Relaxed structures from a DFT study of Fe on B's site in Al7BN8 (Cm)

They can include metastable forms and reference structures, such as a clean host or a free molecule. Learned potentials proposed many of the starting structures, and made any amorphous part.

A periodic cell (Al42B5FeN48, charge -2, atomic moments summing to 2.9 μB), relaxed in r2SCAN with forces of up to 0.15 eV/Å left:
96
Lattice="9.7657 0 0.0055 4.8829 -9.1373 0.0027 -0.0177 0 -10.5579" pbc="T T T"
Al 4.876 -9.124 -10.537
N 8.017 -9.129 -10.543
Al 9.889 -9.125 -10.527
Al 4.998 -6.066 -10.524
Al 9.729 -6.092 -10.534
N 12.89 -6.066 -10.52
N 8.005 -3.053 -10.526
Al 9.876 -3.051 -10.527
Al 4.848 -3.018 -10.537
N 10.404 -7.582 -9.656
N 5.54 -1.528 -9.67
N 5.459 -7.612 -9.627
Al 7.36 -7.635 -9.62
Al 12.256 -7.566 -9.645
Al 2.478 -4.581 -9.623
N 10.356 -4.592 -9.613
N 5.472 -4.519 -9.616
Al 7.359 -4.533 -9.619
Al 2.467 -1.488 -9.629
Al 7.392 -1.546 -9.649
N 10.335 -1.505 -9.639
N 8.064 -7.344 -7.969
N 3.23 -1.82 -7.998
Al 9.87 -7.569 -7.864
Al 5.032 -1.552 -7.877
Al 4.874 -7.559 -7.846
N 12.732 -7.453 -7.795
N 3.021 -4.761 -7.776
Al 4.931 -4.56 -7.836
Al 9.812 -4.546 -7.833
N 7.905 -4.362 -7.773
N 7.865 -1.658 -7.798
Al 9.795 -1.512 -7.844
Fe 2.415 -0.127 -7.255
N 5.279 -9.092 -6.99
N 10.398 -9.127 -6.977
Al 12.287 -9.126 -6.951
N 5.532 -6.066 -6.981
N 10.597 -6.056 -6.982
B 12.205 -6.085 -7.003
Al 7.382 -6.012 -6.976
Al 2.498 -3.12 -6.983
N 5.727 -3.058 -6.982
B 7.332 -3.033 -7.004
N 10.416 -3.032 -6.98
N 12.757 -6.086 -5.365
N 7.875 -3.025 -5.369
Al 4.882 -6.085 -5.263
Al 9.763 -3.021 -5.261
Al 4.947 -9.113 -5.215
Al 9.763 -9.123 -5.214
N 12.832 -9.122 -5.183
N 8.003 -6.067 -5.229
Al 9.882 -6.078 -5.244
N 3.12 -3.044 -5.238
Al 5 -3.032 -5.247
N 7.954 -9.125 -5.008
Al 7.378 -4.572 -4.353
Al 2.494 -4.539 -4.355
N 5.481 -7.568 -4.319
Al 7.375 -7.562 -4.303
N 10.393 -7.594 -4.323
Al 12.251 -7.617 -4.328
N 5.497 -4.579 -4.344
N 10.378 -4.528 -4.344
Al 2.49 -1.55 -4.307
N 5.512 -1.516 -4.326
Al 7.371 -1.491 -4.332
N 10.362 -1.532 -4.325
Al 4.952 -7.607 -2.55
Al 9.826 -7.579 -2.561
Al 9.832 -4.561 -2.57
Al 4.95 -4.548 -2.571
Al 4.941 -1.532 -2.566
Al 9.836 -1.502 -2.55
N 12.802 -7.729 -2.482
N 7.91 -7.427 -2.462
N 7.921 -4.661 -2.519
N 3.039 -4.454 -2.521
N 3.026 -1.687 -2.468
N 7.921 -1.384 -2.485
N 5.549 -9.123 -1.701
Al 7.392 -9.126 -1.702
N 10.584 -9.124 -1.734
B 12.224 -9.125 -1.701
N 5.697 -6.068 -1.721
B 7.348 -6.082 -1.686
N 10.421 -6.067 -1.696
Al 12.262 -6.076 -1.68
B 2.465 -3.036 -1.691
N 5.539 -3.041 -1.699
Al 7.379 -3.037 -1.685
N 10.58 -3.042 -1.723
N 12.769 -9.122 -0.111
N 7.848 -6.064 -0.138
N 2.967 -3.053 -0.147

A periodic cell (Al105B14FeN120, charge -1, atomic moments summing to 3.7 μB), relaxed in r2SCAN:
240
Lattice="9.7746 -9.1373 5.2844 -9.7746 -9.1373 -5.2844 4.8652 -9.1373 -10.5552" pbc="T T T"
N -1.737 -20.005 -13.274
N -1.738 -16.543 -13.275
Al 0.046 -22.859 -13.127
Al -4.881 -16.716 -13.142
Al 0.046 -13.69 -13.126
N 0.839 -21.342 -12.279
Fe -2.351 -18.273 -12.296
N 0.574 -18.274 -12.271
N -4.245 -15.219 -12.274
Al -2.399 -15.156 -12.276
N 0.838 -15.207 -12.278
N 2.981 -21.323 -10.671
N 2.98 -15.225 -10.67
N -1.919 -12.178 -10.672
Al -4.907 -15.233 -10.56
Al -0.024 -12.183 -10.553
N 3.117 -24.36 -10.533
Al 0.112 -21.316 -10.533
Al 4.872 -21.324 -10.547
Al -0.008 -18.274 -10.491
N 3.108 -18.274 -10.535
N -1.769 -15.232 -10.532
Al 0.112 -15.232 -10.532
Al 4.871 -15.225 -10.547
N 3.117 -12.189 -10.534
Al 4.868 -9.138 -10.54
N -1.849 -18.274 -10.318
N 5.479 -25.906 -9.633
Al 2.479 -22.87 -9.641
N 5.49 -22.82 -9.63
N 0.627 -19.792 -9.618
Al 2.493 -19.773 -9.637
N 5.478 -19.82 -9.63
N 0.627 -16.757 -9.618
Al 2.493 -16.776 -9.637
N -4.303 -16.722 -9.622
Al -2.415 -16.694 -9.57
N 5.478 -16.729 -9.63
N -4.282 -13.733 -9.64
Al -2.401 -13.735 -9.642
N 0.599 -13.68 -9.634
Al 2.48 -13.678 -9.642
N 5.491 -13.729 -9.63
N 0.592 -10.685 -9.64
Al 2.468 -10.701 -9.646
N 5.48 -10.644 -9.634
Al 4.94 -22.849 -7.853
Al -4.817 -13.697 -7.862
Al 0.059 -13.719 -7.855
Al 4.939 -13.701 -7.854
Al -4.816 -10.67 -7.862
Al 4.895 -10.694 -7.857
Al 0.075 -10.646 -7.855
N 3.024 -22.957 -7.802
N 7.903 -22.641 -7.779
N 7.911 -19.905 -7.795
Al 0.06 -19.818 -7.848
Al 4.944 -19.784 -7.849
Al 9.826 -19.805 -7.847
N 3.03 -19.67 -7.792
N 3.03 -16.88 -7.792
Al 4.944 -16.766 -7.848
Al 0.06 -16.732 -7.849
Al 9.825 -16.745 -7.846
N 7.91 -16.644 -7.795
N 7.903 -13.909 -7.78
N -1.853 -13.828 -7.798
N 3.023 -13.593 -7.802
N -6.733 -10.783 -7.812
N 2.983 -10.829 -7.806
N -1.846 -10.534 -7.799
N 2.982 -7.444 -7.806
N -1.862 -16.585 -7.74
N 0.65 -21.324 -6.981
Al 2.49 -21.319 -6.977
N 5.69 -21.313 -7.012
B 7.334 -21.312 -7.008
N 10.418 -21.315 -6.984
N 0.805 -18.275 -7.011
B 2.444 -18.275 -6.997
N 5.532 -18.275 -6.986
Al 7.371 -18.275 -6.972
N 10.581 -18.274 -7.004
N -4.076 -15.226 -7.004
B -2.433 -15.238 -6.977
N 0.65 -15.226 -6.981
Al 2.49 -15.231 -6.977
N 5.689 -15.237 -7.013
B 7.334 -15.237 -7.008
N 10.418 -15.234 -6.985
Al 7.376 -12.255 -6.993
B -7.311 -12.203 -7.005
N -4.226 -12.184 -7.005
Al -2.386 -12.183 -6.983
N 0.8 -12.19 -7.011
B 2.428 -12.176 -7.01
N 5.529 -12.194 -6.991
N -4.061 -9.136 -7.023
B -2.424 -9.136 -7.003
N 0.68 -9.137 -6.998
Al 2.54 -9.137 -6.976
N 5.351 -9.136 -7.005
N -6.788 -12.21 -5.467
N 2.971 -18.274 -5.399
N 12.736 -18.274 -5.381
N -1.915 -15.22 -5.373
N 7.855 -15.234 -5.388
N 2.965 -12.178 -5.397
N -1.875 -9.137 -5.417
N 2.964 -6.094 -5.397
N 3.131 -21.32 -5.253
Al 5.01 -21.32 -5.253
Al 4.872 -18.274 -5.27
Al -0.014 -15.226 -5.267
N 3.131 -15.228 -5.254
Al 5.01 -15.228 -5.254
Al 9.751 -15.228 -5.269
Al -4.886 -12.174 -5.287
N -1.748 -12.19 -5.258
Al 0.123 -12.19 -5.255
Al 4.868 -12.178 -5.276
N -6.632 -9.137 -5.257
Al -4.745 -9.138 -5.26
Al 0.018 -9.137 -5.284
Al 0.122 -6.084 -5.255
Al 0.121 -18.274 -5.25
N 8.009 -18.275 -5.248
Al 9.883 -18.274 -5.25
N 8.005 -12.179 -5.249
N 3.064 -9.137 -5.208
Al 4.935 -9.137 -5.224
N 0.608 -19.823 -4.353
Al 2.491 -19.829 -4.364
N 5.495 -19.771 -4.355
Al 7.376 -19.766 -4.357
Al -2.395 -16.781 -4.355
N 5.495 -16.776 -4.355
Al 7.377 -16.784 -4.357
N 0.608 -16.726 -4.353
Al 2.491 -16.719 -4.364
N 10.366 -16.726 -4.355
Al 12.242 -16.711 -4.361
N -4.286 -13.673 -4.351
Al -2.4 -13.665 -4.357
N 0.612 -13.732 -4.353
Al 2.493 -13.733 -4.371
N 5.492 -13.678 -4.356
Al 7.373 -13.677 -4.359
N 10.372 -13.731 -4.35
Al -7.272 -10.681 -4.423
N -4.219 -10.683 -4.394
Al -2.359 -10.684 -4.383
Al -7.273 -7.593 -4.425
N -4.22 -7.592 -4.394
Al -2.36 -7.59 -4.385
N 0.613 -4.542 -4.353
Al 2.493 -4.539 -4.37
N 5.472 -10.689 -4.338
Al 7.36 -10.717 -4.285
N 0.591 -10.643 -4.347
Al 2.468 -10.636 -4.347
N 0.591 -7.631 -4.347
Al 2.468 -7.637 -4.347
Al 0.075 -16.763 -2.572
Al 9.85 -16.766 -2.569
Al 4.958 -16.74 -2.578
Al 0.074 -13.693 -2.578
Al 4.958 -13.713 -2.577
Al 9.833 -13.692 -2.571
Al -4.765 -10.706 -2.62
Al 0.059 -10.669 -2.569
Al 4.943 -10.65 -2.563
Al -4.766 -7.567 -2.62
Al 0.059 -7.605 -2.569
Al 4.943 -7.623 -2.563
Al 0.074 -4.581 -2.578
N -1.844 -16.878 -2.513
N 7.929 -16.877 -2.515
N 3.041 -16.629 -2.528
N 3.039 -13.815 -2.534
N -1.839 -13.582 -2.519
N 7.92 -13.582 -2.514
N -1.856 -10.776 -2.518
N 7.913 -10.825 -2.454
N 3.028 -10.533 -2.506
N 3.028 -7.741 -2.506
N -1.857 -7.498 -2.519
N -1.84 -4.692 -2.518
N 3.039 -4.458 -2.533
N 0.661 -18.275 -1.707
Al 2.506 -18.274 -1.703
Al -2.382 -15.227 -1.702
N 0.82 -15.224 -1.739
B 2.464 -15.207 -1.722
N 5.549 -15.226 -1.72
Al 7.389 -15.228 -1.699
N 10.574 -15.221 -1.727
B 12.202 -15.235 -1.725
B -2.425 -12.198 -1.707
N 0.657 -12.181 -1.711
Al 2.498 -12.181 -1.698
N 5.699 -12.184 -1.719
B 7.341 -12.173 -1.692
Al -2.421 -9.137 -1.7
N 0.818 -9.137 -1.73
B 2.449 -9.137 -1.71
N 5.54 -9.137 -1.705
Al 7.382 -9.136 -1.687
B -2.426 -6.076 -1.706
N 0.657 -6.093 -1.711
Al 2.498 -6.093 -1.699
N 0.82 -3.051 -1.739
Al -2.382 -3.046 -1.703
N 2.986 -15.201 -0.184
N 7.86 -12.191 -0.088
N 2.98 -9.137 -0.113
Al 0.129 -15.225 0.021
Al 4.888 -15.237 -0.003
N 8.026 -15.22 0.027
N 3.133 -12.178 0.029
Al 5.011 -12.186 0.034
Al 9.76 -12.185 0.018
Al 0.123 -9.137 0.023
Al 4.88 -9.137 0.011
N 8.018 -9.136 0.041
N 3.133 -6.096 0.028
Al 5.01 -6.088 0.033
Al 0.129 -3.05 0.021
Al 2.506 -13.675 0.918
N 5.488 -13.738 0.934
Al 7.375 -13.746 0.928
Al 2.496 -10.688 0.92
N 5.499 -10.635 0.93
Al 7.381 -10.629 0.929
Al 2.495 -7.587 0.919
N 5.498 -7.638 0.931
Al 2.506 -4.6 0.917
Al 9.851 -10.649 2.712
N 7.931 -10.534 2.772
B 7.347 -9.137 3.575

A periodic cell (Al105B14FeN120, charge +1, atomic moments summing to 3.7 μB), relaxed in r2SCAN with forces of up to 0.12 eV/Å left:
240
Lattice="9.7746 -9.1373 5.2844 -9.7746 -9.1373 -5.2844 4.8652 -9.1373 -10.5552" pbc="T T T"
N -1.801 -19.904 -13.211
Al -4.865 -16.68 -13.173
N -1.801 -16.645 -13.211
Al 0.054 -22.873 -13.134
Al 0.054 -13.675 -13.134
N 0.815 -21.344 -12.281
Fe -2.33 -18.275 -12.294
N 0.566 -18.274 -12.269
N -4.239 -15.216 -12.274
N 0.815 -15.205 -12.281
Al -2.401 -15.133 -12.257
N 2.967 -21.326 -10.673
N 2.968 -15.222 -10.673
N -1.919 -12.174 -10.679
Al 4.866 -21.318 -10.552
Al -4.904 -15.224 -10.556
Al 4.866 -15.23 -10.552
Al -0.02 -12.178 -10.553
N 3.121 -24.366 -10.531
Al 0.116 -21.328 -10.527
Al 0.03 -18.275 -10.489
N 3.098 -18.274 -10.532
N -1.765 -15.225 -10.53
Al 0.117 -15.22 -10.526
N 3.121 -12.181 -10.531
N -1.872 -18.274 -10.416
Al 2.47 -10.691 -9.653
N 5.487 -25.907 -9.643
Al 2.478 -22.879 -9.64
N 5.485 -22.816 -9.632
N 0.615 -19.791 -9.617
Al 2.495 -19.776 -9.632
N 5.474 -19.818 -9.632
N 0.615 -16.758 -9.617
Al 2.494 -16.773 -9.632
N -4.284 -16.718 -9.624
Al -2.405 -16.67 -9.562
N 5.474 -16.73 -9.631
N -4.277 -13.731 -9.64
Al -2.397 -13.722 -9.636
N 0.598 -13.673 -9.631
Al 2.479 -13.669 -9.639
N 5.485 -13.732 -9.631
N 0.597 -10.683 -9.633
N 5.486 -10.641 -9.642
Al 4.942 -22.837 -7.854
Al 4.944 -19.782 -7.85
Al 4.944 -16.767 -7.85
Al -4.818 -13.695 -7.862
Al 0.065 -13.715 -7.852
Al 4.942 -13.712 -7.854
Al -4.818 -10.672 -7.864
Al 4.909 -10.732 -7.888
Al 0.062 -10.647 -7.855
N 3.028 -22.97 -7.796
N 7.913 -22.664 -7.798
N 7.91 -19.909 -7.796
Al 0.069 -19.816 -7.837
Al 9.828 -19.803 -7.848
N 3.029 -19.672 -7.791
N 3.029 -16.877 -7.791
Al 0.07 -16.733 -7.837
Al 9.828 -16.746 -7.848
N -1.848 -16.606 -7.752
N 7.91 -16.64 -7.795
N 7.913 -13.885 -7.798
N -1.852 -13.829 -7.792
N 3.028 -13.579 -7.796
N -6.736 -10.79 -7.809
N 3.016 -10.788 -7.802
N -1.853 -10.532 -7.8
N 3.017 -7.486 -7.802
N 0.655 -21.328 -6.982
Al 2.494 -21.322 -6.976
N 5.697 -21.311 -7.009
B 7.33 -21.295 -6.997
N 10.419 -21.311 -6.983
N 0.812 -18.275 -7.007
B 2.443 -18.274 -6.99
N 5.531 -18.274 -6.987
Al 7.37 -18.275 -6.972
N 10.582 -18.274 -7.004
B 7.33 -15.254 -6.997
N -4.069 -15.224 -7.008
B -2.436 -15.221 -6.973
N 0.655 -15.221 -6.982
Al 2.494 -15.227 -6.976
N 5.698 -15.238 -7.009
N 10.419 -15.237 -6.983
Al 7.374 -12.279 -6.973
B -7.318 -12.199 -7.02
N -4.229 -12.184 -7.002
Al -2.389 -12.18 -6.984
N 0.813 -12.181 -7.011
B 2.437 -12.189 -6.991
N 5.536 -12.195 -6.989
N -4.067 -9.137 -7.023
B -2.436 -9.137 -7.003
N 0.652 -9.137 -6.991
Al 2.488 -9.137 -6.978
N 5.561 -9.137 -7.01
N 2.971 -18.274 -5.397
N 12.742 -18.274 -5.388
N -1.912 -15.222 -5.382
N 7.855 -15.237 -5.395
N -6.787 -12.211 -5.441
N 2.972 -12.179 -5.399
N -1.904 -9.137 -5.405
N 2.972 -6.094 -5.399
N 3.132 -21.321 -5.254
Al 5.008 -21.317 -5.251
Al 4.871 -18.274 -5.272
Al -0.011 -15.225 -5.269
N 3.132 -15.227 -5.253
Al 5.008 -15.231 -5.251
Al 9.754 -15.233 -5.269
Al -4.887 -12.191 -5.291
N -1.751 -12.187 -5.258
Al 0.122 -12.184 -5.255
Al 4.87 -12.188 -5.271
N -6.635 -9.137 -5.263
Al -4.752 -9.137 -5.268
Al -0.008 -9.137 -5.276
Al 0.122 -6.09 -5.255
Al 0.123 -18.275 -5.247
N 8.011 -18.274 -5.248
Al 9.885 -18.274 -5.249
N 8.009 -12.187 -5.246
N 3.115 -9.137 -5.246
Al 4.974 -9.137 -5.185
Al -7.277 -10.673 -4.45
Al -7.277 -7.601 -4.45
N 0.61 -19.825 -4.355
Al 2.491 -19.831 -4.367
N 5.492 -19.77 -4.355
Al 7.371 -19.762 -4.359
Al -2.394 -16.783 -4.357
N 5.492 -16.778 -4.355
Al 7.372 -16.786 -4.358
N 0.61 -16.724 -4.355
Al 2.491 -16.718 -4.366
Al 12.245 -16.72 -4.369
N -4.279 -13.679 -4.355
Al -2.396 -13.67 -4.36
N 0.61 -13.728 -4.355
Al 2.489 -13.737 -4.369
N 5.497 -13.68 -4.355
Al 7.377 -13.689 -4.352
N -4.255 -10.688 -4.383
Al -2.377 -10.691 -4.38
N 0.599 -10.635 -4.35
Al 2.477 -10.633 -4.359
N -4.255 -7.587 -4.383
Al -2.377 -7.582 -4.38
N 0.599 -7.639 -4.35
Al 2.477 -7.64 -4.359
N 0.61 -4.546 -4.354
Al 2.489 -4.536 -4.369
N 10.372 -16.728 -4.349
N 10.372 -13.738 -4.346
N 5.49 -10.693 -4.34
Al 7.369 -10.741 -4.278
Al 0.074 -16.763 -2.578
Al 9.837 -16.764 -2.571
Al 4.956 -16.738 -2.579
Al 0.073 -13.69 -2.579
Al 4.956 -13.715 -2.578
Al 9.839 -13.696 -2.567
Al -4.749 -10.702 -2.608
Al 0.06 -10.666 -2.572
Al 4.947 -10.652 -2.557
Al -4.75 -7.571 -2.608
Al 0.059 -7.608 -2.572
Al 4.947 -7.62 -2.557
Al 0.072 -4.584 -2.579
N -1.842 -16.878 -2.515
N 7.922 -16.879 -2.515
N 3.038 -16.621 -2.524
N 3.038 -13.82 -2.531
N -1.844 -13.581 -2.518
N 7.922 -13.582 -2.508
N -1.868 -10.781 -2.518
N 7.926 -10.805 -2.468
N 3.033 -10.533 -2.519
N 3.033 -7.741 -2.519
N -1.868 -7.493 -2.518
N -1.844 -4.693 -2.518
N 3.038 -4.454 -2.531
N 0.666 -18.274 -1.714
Al 2.506 -18.274 -1.716
Al -2.382 -15.231 -1.702
N 0.825 -15.224 -1.742
B 2.457 -15.212 -1.735
N 5.546 -15.227 -1.718
Al 7.385 -15.231 -1.699
N 10.588 -15.23 -1.727
B 12.212 -15.223 -1.707
B -2.424 -12.198 -1.711
N 0.654 -12.178 -1.715
Al 2.495 -12.18 -1.703
N 5.706 -12.186 -1.723
B 7.338 -12.19 -1.689
Al -2.409 -9.137 -1.699
N 0.816 -9.137 -1.733
B 2.449 -9.137 -1.714
N 5.542 -9.137 -1.707
Al 7.384 -9.137 -1.679
B -2.424 -6.075 -1.711
N 0.654 -6.097 -1.715
Al 2.495 -6.094 -1.703
Al -2.381 -3.042 -1.702
N 0.824 -3.05 -1.742
N 2.988 -15.201 -0.157
N 7.863 -12.188 -0.098
N 2.978 -9.137 -0.12
Al 0.129 -15.217 0.011
Al 4.887 -15.221 -0.007
N 8.023 -15.224 0.027
N 3.137 -12.172 0.021
Al 5.013 -12.18 0.032
Al 9.763 -12.187 0.016
Al 0.12 -9.137 0.021
Al 4.879 -9.137 0.011
N 8.021 -9.137 0.042
N 3.137 -6.102 0.021
Al 5.013 -6.093 0.032
Al 0.129 -3.056 0.012
Al 2.501 -13.66 0.908
N 5.495 -13.732 0.929
Al 7.379 -13.741 0.925
Al 2.493 -10.687 0.915
N 5.499 -10.633 0.929
Al 7.381 -10.628 0.928
Al 2.493 -7.587 0.916
N 5.499 -7.641 0.929
Al 2.501 -4.615 0.908
Al 9.849 -10.649 2.706
N 7.933 -10.534 2.769
B 7.346 -9.137 3.566
Al 9.774 -9.137 5.282

A periodic cell (Al105B14FeN120, charge -2, atomic moments summing to 2.8 μB), relaxed in r2SCAN:
240
Lattice="9.7746 -9.1373 5.2844 -9.7746 -9.1373 -5.2844 4.8652 -9.1373 -10.5552" pbc="T T T"
N -1.717 -20.097 -13.312
N -1.717 -16.451 -13.311
Al -4.873 -16.713 -13.15
Al 0.039 -22.848 -13.122
Al 0.039 -13.702 -13.122
N 0.849 -21.339 -12.277
Fe -2.394 -18.274 -12.331
N 0.587 -18.275 -12.271
N -4.25 -15.208 -12.274
N 0.849 -15.211 -12.276
Al -2.403 -15.148 -12.27
N 2.99 -21.322 -10.67
N 2.99 -15.227 -10.669
N -1.919 -12.173 -10.667
Al -4.907 -15.234 -10.562
Al -0.023 -12.185 -10.554
N 3.119 -24.355 -10.538
Al 0.111 -21.313 -10.535
Al 4.877 -21.323 -10.547
Al -0.029 -18.275 -10.5
N 3.119 -18.274 -10.535
N -1.768 -15.223 -10.525
Al 0.111 -15.237 -10.534
Al 4.877 -15.226 -10.547
N 3.119 -12.194 -10.538
Al 4.87 -9.138 -10.537
N -1.828 -18.275 -10.236
N 5.477 -25.899 -9.647
Al 2.481 -22.866 -9.643
N 5.494 -22.818 -9.63
N 0.636 -19.794 -9.622
Al 2.493 -19.772 -9.642
N 5.483 -19.819 -9.63
N 0.636 -16.755 -9.622
Al 2.493 -16.778 -9.641
N -4.306 -16.716 -9.621
Al -2.416 -16.698 -9.575
N 5.483 -16.731 -9.63
N -4.283 -13.73 -9.639
Al -2.4 -13.732 -9.638
N 0.6 -13.681 -9.635
Al 2.481 -13.683 -9.643
N 5.494 -13.732 -9.63
N 0.594 -10.686 -9.642
Al 2.472 -10.707 -9.645
N 5.477 -10.651 -9.647
Al 4.939 -22.843 -7.854
Al 0.054 -19.818 -7.86
Al 4.943 -19.781 -7.851
Al 4.943 -16.769 -7.851
Al 0.053 -16.732 -7.859
Al -4.814 -13.695 -7.86
Al 0.059 -13.72 -7.856
Al 4.939 -13.706 -7.854
Al -4.815 -10.668 -7.86
Al 4.901 -10.7 -7.866
Al 0.092 -10.643 -7.851
N 3.023 -22.946 -7.804
N 7.898 -22.619 -7.769
N 7.913 -19.898 -7.796
Al 9.826 -19.806 -7.846
N 3.03 -19.667 -7.794
N 3.031 -16.883 -7.794
N 7.913 -16.652 -7.796
Al 9.826 -16.744 -7.846
N 7.898 -13.931 -7.769
N -1.853 -13.823 -7.793
N 3.023 -13.603 -7.805
N 2.979 -10.854 -7.811
N -6.732 -10.782 -7.818
N -1.836 -10.531 -7.797
N 2.979 -7.421 -7.811
N -1.866 -16.571 -7.73
N 0.648 -21.321 -6.982
Al 2.488 -21.315 -6.981
N 5.688 -21.305 -7.012
B 7.336 -21.31 -7.01
N 10.417 -21.318 -6.987
N 0.802 -18.275 -7.015
B 2.443 -18.275 -7.004
N 5.533 -18.275 -6.985
Al 7.373 -18.275 -6.972
N 10.583 -18.275 -7.004
N -4.077 -15.224 -7
B -2.431 -15.24 -6.974
N 0.648 -15.229 -6.982
Al 2.488 -15.235 -6.98
N 5.688 -15.245 -7.012
B 7.336 -15.24 -7.011
N 10.417 -15.231 -6.987
Al 7.372 -12.263 -6.986
B -7.308 -12.206 -7.005
N -4.223 -12.182 -7.001
Al -2.381 -12.178 -6.979
N 0.799 -12.195 -7.009
B 2.43 -12.177 -7.016
N 5.525 -12.204 -6.99
N -4.055 -9.137 -7.021
B -2.413 -9.137 -6.999
N 0.71 -9.137 -6.997
Al 2.599 -9.137 -6.976
N 5.239 -9.138 -7.025
N -6.791 -12.21 -5.483
N 2.97 -18.274 -5.401
N 12.737 -18.275 -5.381
N -1.915 -15.217 -5.365
N 7.856 -15.24 -5.383
N 2.964 -12.182 -5.397
N -1.858 -9.137 -5.418
N 2.964 -6.092 -5.397
N 3.13 -21.317 -5.256
Al 5.01 -21.319 -5.254
Al 0.119 -18.275 -5.255
Al 4.873 -18.275 -5.27
Al -0.015 -15.225 -5.268
N 3.13 -15.232 -5.256
Al 5.01 -15.23 -5.254
Al 9.752 -15.227 -5.269
Al -4.89 -12.166 -5.279
N -1.743 -12.19 -5.254
Al 0.128 -12.19 -5.253
Al 4.867 -12.178 -5.278
N -6.629 -9.137 -5.262
Al -4.743 -9.138 -5.254
Al 0.038 -9.137 -5.286
Al 0.127 -6.085 -5.253
N 8.011 -18.275 -5.248
Al 9.886 -18.275 -5.248
N 8.006 -12.19 -5.241
N 3.069 -9.137 -5.191
Al 4.959 -9.137 -5.237
N 0.606 -19.822 -4.356
Al 2.49 -19.828 -4.366
N 5.498 -19.771 -4.355
Al 7.381 -19.764 -4.352
Al -2.393 -16.781 -4.356
N 5.497 -16.779 -4.355
Al 7.381 -16.785 -4.352
N 0.606 -16.727 -4.356
Al 2.49 -16.721 -4.365
N 10.369 -16.726 -4.358
Al 12.247 -16.704 -4.361
Al -2.403 -13.66 -4.353
N 0.616 -13.733 -4.353
Al 2.496 -13.733 -4.374
N 5.491 -13.682 -4.355
Al 7.373 -13.681 -4.354
N 10.375 -13.731 -4.351
Al -7.272 -10.678 -4.413
N -4.207 -10.678 -4.393
Al -2.352 -10.68 -4.38
Al -7.272 -7.597 -4.412
N -4.207 -7.597 -4.393
Al -2.352 -7.594 -4.38
N 0.617 -4.541 -4.353
Al 2.496 -4.541 -4.373
N -4.29 -13.672 -4.348
N 5.468 -10.695 -4.336
Al 7.359 -10.714 -4.291
N 0.598 -10.646 -4.343
Al 2.477 -10.636 -4.346
N 0.598 -7.629 -4.343
Al 2.477 -7.638 -4.345
Al 0.076 -16.762 -2.573
Al 9.866 -16.769 -2.566
Al 4.96 -16.742 -2.575
Al 0.075 -13.691 -2.58
Al 4.96 -13.716 -2.576
Al 9.833 -13.692 -2.572
Al -4.784 -10.699 -2.619
Al 0.065 -10.669 -2.568
Al 4.946 -10.651 -2.565
Al -4.784 -7.576 -2.618
Al 0.065 -7.606 -2.568
Al 4.947 -7.622 -2.565
Al 0.075 -4.584 -2.58
N -1.844 -16.877 -2.514
N 7.939 -16.88 -2.512
N 3.042 -16.63 -2.533
N 3.041 -13.813 -2.539
N -1.835 -13.581 -2.52
N 7.921 -13.589 -2.509
N -1.843 -10.776 -2.517
N 3.032 -10.534 -2.5
N 3.032 -7.739 -2.5
N -1.843 -7.499 -2.516
N -1.836 -4.693 -2.52
N 3.042 -4.461 -2.538
N 7.908 -10.841 -2.445
N 0.661 -18.275 -1.71
Al 2.506 -18.274 -1.703
Al -2.382 -15.224 -1.705
N 0.82 -15.221 -1.746
B 2.467 -15.205 -1.72
N 5.55 -15.229 -1.716
Al 7.393 -15.233 -1.694
N 10.573 -15.217 -1.725
B 12.204 -15.235 -1.732
B -2.424 -12.194 -1.704
N 0.663 -12.181 -1.711
Al 2.503 -12.183 -1.697
N 5.698 -12.187 -1.716
B 7.343 -12.172 -1.691
Al -2.419 -9.137 -1.7
N 0.824 -9.137 -1.729
B 2.453 -9.137 -1.709
N 5.542 -9.137 -1.706
Al 7.385 -9.137 -1.7
B -2.424 -6.081 -1.704
N 0.663 -6.093 -1.71
Al 2.503 -6.091 -1.696
Al -2.382 -3.051 -1.705
N 0.82 -3.054 -1.746
N 2.984 -15.202 -0.199
N 7.859 -12.196 -0.081
N 2.985 -9.137 -0.111
Al 0.132 -15.221 0.016
Al 4.884 -15.246 0.006
N 8.031 -15.222 0.03
N 3.133 -12.181 0.032
Al 5.01 -12.19 0.035
Al 9.759 -12.188 0.016
Al 0.128 -9.137 0.022
Al 4.884 -9.138 0.009
N 8.015 -9.137 0.037
N 3.133 -6.094 0.033
Al 5.01 -6.086 0.035
Al 0.132 -3.054 0.016
Al 7.372 -13.751 0.932
Al 2.511 -13.684 0.924
N 5.485 -13.74 0.936
Al 2.499 -10.688 0.921
N 5.499 -10.636 0.93
Al 7.381 -10.631 0.928
Al 2.499 -7.587 0.921
N 5.499 -7.639 0.93
Al 2.51 -4.59 0.924
Al 9.851 -10.65 2.711
N 7.931 -10.535 2.771
B 7.349 -9.137 3.578
